{"formula": "Y6In5Al", "sg": "Cmmm", "xc": "r2SCAN", "average QTAIM charge of Y [e]": 1.39, "average QTAIM charge of In [e]": -1.39, "average QTAIM charge of Al [e]": -1.41}
{"formula": "GaS4Y6", "sg": "Cmcm", "xc": "r2SCAN", "average QTAIM charge of Y [e]": 1.56, "average QTAIM charge of Ga [e]": -2.26, "average QTAIM charge of S [e]": -1.73}
{"formula": "K2NpTe4Y", "sg": "P2/m", "xc": "r2SCAN+rVV10", "average QTAIM charge of K [e]": 0.79, "average QTAIM charge of Y [e]": 1.89, "average QTAIM charge of Np [e]": 1.68, "average QTAIM charge of Te [e]": -1.29}
{"formula": "Ru6Sc5Zr", "sg": "Immm", "xc": "r2SCAN", "average QTAIM charge of Sc [e]": 1.49, "average QTAIM charge of Zr [e]": 1.46, "average QTAIM charge of Ru [e]": -1.49}
{"formula": "BaCeCrN4", "sg": "P21/m", "xc": "r2SCAN", "average QTAIM charge of Ba [e]": 1.51, "average QTAIM charge of Ce [e]": 2.09, "average QTAIM charge of Cr [e]": 1.74, "average QTAIM charge of N [e]": -1.34}
{"formula": "BiO5Sr2Zn", "sg": "Cmc21", "xc": "r2SCAN", "average QTAIM charge of Sr [e]": 1.59, "average QTAIM charge of Bi [e]": 2.10, "average QTAIM charge of Zn [e]": 1.24, "average QTAIM charge of O [e]": -1.30}
{"formula": "AgPtSe4", "sg": "Imma", "xc": "r2SCAN+rVV10", "average QTAIM charge of Ag [e]": 0.29, "average QTAIM charge of Pt [e]": 0.19, "average QTAIM charge of Se [e]": -0.12}
{"formula": "Ir3Si2Sr", "sg": "P6/mmm", "xc": "r2SCAN", "average QTAIM charge of Sr [e]": 1.43, "average QTAIM charge of Ir [e]": -1.17, "average QTAIM charge of Si [e]": 1.04}
{"formula": "Ga2I6InTl3", "sg": "C2/m", "xc": "r2SCAN+rVV10", "average QTAIM charge of Tl [e]": 0.57, "average QTAIM charge of In [e]": 0.63, "average QTAIM charge of Ga [e]": 0.57, "average QTAIM charge of I [e]": -0.58}
{"formula": "Al2CuNi3Zr2", "sg": "P3m1", "xc": "r2SCAN", "average QTAIM charge of Zr [e]": 1.62, "average QTAIM charge of Ni [e]": -1.68, "average QTAIM charge of Cu [e]": -1.25, "average QTAIM charge of Al [e]": 1.52}
{"formula": "Co16Ge7Zr6", "sg": "Fm-3m", "xc": "r2SCAN", "average QTAIM charge of Zr [e]": 1.44, "average QTAIM charge of Co [e]": -0.36, "average QTAIM charge of Ge [e]": -0.41}
{"formula": "GeSe5Sr2Te", "sg": "Cmc21", "xc": "r2SCAN+rVV10", "average QTAIM charge of Sr [e]": 1.54, "average QTAIM charge of Ge [e]": 0.79, "average QTAIM charge of Te [e]": 0.57, "average QTAIM charge of Se [e]": -0.89}